Calculated properties

When the reaction Ge-Se + HF → Ge-F + H-Se of one molecule with one Ge-Se bond in amorphous GeSe2 (at one 2.56 Å bond picked for a low transition state, with the attacked Ge bonded to 2 Se, and the leaving Se to 2 Ge at an angle of 111° to the bond, in the product) is calculated with r²SCAN+rVV10 (remark: a learned potential made the glass), the Ge(attacked)–Se(leaving) distance is 4.39 Å, the d(Ge–F) between the attacked atom and the F from the molecule is 1.82 Å, the r(F_mol···H_transferred) is 1.92 Å and the distance between the leaving-group selenium and the transferring hydrogen is 1.49 Å.
We ran r²SCAN+rVV10 on the reaction Ge-Se + HCl → Ge-Cl + H-Se of one molecule with one Ge-Se bond in amorphous GeSe (at one 2.48 Å bond picked for a low product, with the attacked Ge bonded to 2 Se and 2 Ge, and the leaving Se to 2 Ge at an angle of 86° to the bond, in the product) (remark: a learned potential made the glass; other bonds change too; the molecule splits at another bond first) and found that its Ge(attacked)–Se(leaving) distance is 4.25 Å, its d(Ge–Cl) between the attacked atom and the Cl from the molecule is 2.20 Å, its r(Cl_mol···H_transferred) is 4.58 Å and its distance between the leaving-group selenium and the transferring hydrogen is 1.48 Å.